Computed values

Bi₅InSr₂ (space group I4/mmm) (starting from orthorhombic Fmmm) was studied in HSE03, where its density of states within about 0.2 eV of the Fermi energy equals 0.525 states/eV per atom and its ΔE relative to I4/mmm equals 0.00 meV atom⁻¹.

Cu₃Rh (space group I4/mmm) was studied in LDA, where its density of states within about 0.2 eV of the Fermi energy equals 0.693 states/eV per atom and its mean magnitude of the group velocity on the Fermi surface equals 2.213 10⁵ m/s.

Within r²SCAN+rVV10, PdSe (space group P6₃mc) is found to have a density of states within about 0.2 eV of the Fermi energy of 0.829 states/eV per atom, a mean magnitude of the group velocity on the Fermi surface of 4.816 10⁵ m/s and a ΔE relative to R3̄m of 152.6 meV atom⁻¹.

Within LDA, Ni₂Pt₃Pd₂ (space group I4mm) is found to have a density of states within about 0.2 eV of the Fermi energy of 1.803 states/eV per atom, a spin polarisation in the vicinity of the Fermi level of -23.85 % and a highest spin magnetic moment among all atomic sites of 0.675 μ_B.

Within optPBE-vdW, PtCu₄Ag₂ (space group Imm2) (+3.6% [100] uniaxial strain) is found to have a density of states within about 0.2 eV of the Fermi energy of 0.311 states/eV per atom.

Within rMS-RPBEl, InAu₄Y (space group Cmmm) is found to have a density of states within about 0.2 eV of the Fermi energy of 0.462 states/eV per atom.

Within MN15-L, Ni₃IrZr₂Si₄ (space group P4̄m2) (+1% biaxial strain in (001), no Poisson relaxation) is found to have a density of states within about 0.2 eV of the Fermi energy of 0.380 states/eV per atom.

Within OFR2, SnTaHfS₆ (space group Cm) (same cell size and shape as HfVSnS₆) is found to have a density of states within about 0.2 eV of the Fermi energy of 0.232 states/eV per atom.